Calculated properties

crystal, symmetry, functional, remark, enthalpy of formation [eV per atom]
ordered Zr0.5Hf0.5SeTe, "P2/m, No. 10", PET-OMat-S (machine-learned potential), doubtful: it includes the strain energy of another functional's geometry, -1.09
Co2Ge2Y, "I4/mmm, No. 139", r²SCAN, -, -0.56
O12Sc6Ta, "R-3, No. 148", r²SCAN, -, -3.61
Al2O6Zn3, "R3m, No. 160", PBEsol, -, -2.14
Br6RbTa, "R-3m, No. 166", r²SCAN, -, -1.47
CdO3Sn2, "P21/m, No. 11", rev-vdW-DF2, -, -1.25
LiTaPtZn, F-43m, HSE06, -, -0.54
SrGeH6, R-3m, r²SCAN, -, -0.09